First-principles data

[hybrid DFT (HSE06)] magnesium aluminium oxide spinel (space group Fd3̄m), Au on the Al site (remark: this charge state isn't settled): distance from the Au atom to its nearest neighbour, O (charge +2) = 1.97 Å, displacement of the Au atom from the lattice site (charge +2) = 0.01 Å, distance from the Au atom to its nearest neighbour, O (charge +1) = 1.99 Å, displacement of the Au atom from the lattice site (charge +1) = 0.00 Å, distance from the Au atom to its nearest neighbour, O (charge 0) = 2.00 Å, displacement of the Au atom from the lattice site (charge 0) = 0.00 Å
[DFT (r2SCAN)] Zn2SnO4 (space group P4122), interstitial Au: distance from the Au atom to its nearest neighbour, O (charge +1) = 1.94 Å
[DD-RSH-CAM] ceria (cerium(IV) oxide) (space group Fm3̄m), Au interstitial (remark: this charge state isn't settled): distance from the Au atom to its nearest neighbour, O (charge -1) = 2.45 Å
[hybrid DFT (HSE06)] alpha-quartz germanium oxide (space group P3₁21), Au on the Ge site: distance from the Au atom to its nearest neighbour, O (charge +3) = 1.87 Å, displacement of the Au atom from the lattice site (charge +3) = 1.37 Å, distance from the Au atom to its nearest neighbour, O (charge +2) = 1.88 Å, displacement of the Au atom from the lattice site (charge +2) = 1.06 Å, distance from the Au atom to its nearest neighbour, O (charge +1) = 1.94 Å, displacement of the Au atom from the lattice site (charge +1) = 1.27 Å